Simulation summary

| Formula | Space group | System | Theory | Volume per atom [Å³/atom] |
|---|---|---|---|---|
| tetragonal AgBiF4 | I41/amd, No. 141 | +0.8% (001) biaxial strain | PET-MAD-S 1.6 (machine-learned potential) | 15.3 |
| trigonal HfTi2C2N | P3m1, No. 156 | - | vdW-DF3-opt2 | 10.6 |
| trigonal GaB2P2Sb | P3m1, No. 156 | - | PET-MAD-S 1.6 (machine-learned potential) | 16.5 |
| zinc-blende magnesium selenide | - | at a pressure of 0.5 GPa | PET-OMAD-S (machine-learned potential) | 25.9 |
| rhombohedral CsClF6 | R-3, No. 148 | - | SevenNet-l3i5 (machine-learned potential) | 18.8 |
| trigonal W2Mo2SSe7 | P3m1, No. 156 | - | r²SCAN+rVV10 | 20.3 |
| AgCuZnSiSe4 | I-4 | - | DFT (r2SCAN) | 22.6 |
| orthorhombic Sc4As3S | Cmmm, No. 65 | +2% (001) biaxial strain | DFT (LDA) | 19.2 |